Computed values

When the first transition state in the aqueous cleavage of the Si-Si bond of Si(OH)3-SiH3 (a cluster model of silicon) by OH⁻ (2 further explicit waters, etchant at 1 mol/L, associative path; at this point: Si-O forms and H transfer) is calculated with ωB97M-V/SMD//B3LYP-D4, the bond order (Wiberg) of the Si–Si linkage to the departing fragment is 0.88, the IAO-derived charge of the silicon center is 1.53 e, the partial charge on the leaving silicon from intrinsic atomic orbital analysis is 0.27 e and the WBI of the forming Si–O bond is 0.21.

We ran rev-vdW-DF2//r2SCAN+rVV10 on the reaction phenol → OPh* + H* (by O-H scission, opening one of the surface's Si-O bonds) on OH-terminated amorphous SiO2 (4.1 OH nm⁻²) (1.45 nm² cell) (remark: not checked against measurements; one patch of a glass that a learned potential made; the slab has a lower form) and found that its reaction energy with the products still adsorbed, referenced to the separated reactants is -0.71 eV.

When one NO molecule in SiCO glass without hydrogen (carbon content 9 at.%, represented by Si42C10O64) (at one cell's bottleneck, in a ring of 10 Si, 1 C and 9 O atoms, centred 2.35 Å from the nearest atom of the undisturbed glass, closest contact N to O 2.46 Å) is calculated with rev-vdW-DF2 on r2SCAN+rVV10 geometries (remark: not checked against measurements; the glass is a bond-switching model; the search can miss sites where the gas takes an electron or reacts), the permeation barrier (highest point on the lowest-barrier path through the glass, relative to the free gas) is 0.44 eV and the migration barrier from the lowest-energy site to the highest saddle point on the most favorable path through the glass is 0.79 eV.

When diffusion of cobalt atoms along the Σ9 coincidence-site-lattice symmetric tilt boundary (221)[1-10] in fcc copper is calculated with RPBE (remark: the same calculation in r2SCAN missed its lab check), the activation energy for diffusion along [1-10] (including any defect formation energy) is 0.94 eV, the activation energy for diffusion along [11-4] (including any defect formation energy) is 0.94 eV, the change in diffusion activation energy from bulk to boundary (direction of lowest activation energy) is -0.91 eV and the activation energy of the triple product sδD_gb minus that of bulk diffusion (easiest direction) is -0.92 eV.